DFT results

Within PBEsol on HSE06 geometries, O-site N paired with H in an interstitial position in monoclinic HfO<sub>2</sub> [P2<sub>1</sub>/c, monoclinic] (charge +1, spin 1/2, on the O site with 3 Hf at a mean 2.08 Å, about C1 symmetry, nucleus: O with 3 Hf at 2.05 to 2.16 Å, 2.5 Å from the atom with the most spin) (remark: this charge is never the stable one) is found to have a ¹⁷O A<sub>iso</sub> of -15.6 MHz, an A<sub>dip</sub>(¹⁷O) (A∥ = A<sub>iso</sub> + 2A_dip) of -21.3 MHz and a site spin magnetisation (Voronoi-cell integration) of 0.136 electrons.
Within DD-PBE0 on HSE06 geometries, O-site C paired with Si-site Sn in quartz (SiO<sub>2</sub>) [P3<sub>2</sub>21, trigonal] (charge +1, spin 1/2, about C1 symmetry, nucleus: O with 1 Si at 1.61 Å and 1 Sn at 1.97 Å, 2.83 Å from the atom with the most spin) (remark: this charge is never the stable one) is found to have a ¹⁷O A<sub>iso</sub> of -9.63 MHz, an A<sub>dip</sub>(¹⁷O) (A∥ = A<sub>iso</sub> + 2A_dip) of -0.58 MHz, a C<sub>Q</sub>(¹⁷O) of -3.72 MHz and a site spin magnetisation (Voronoi-cell integration) of 0.009 electrons.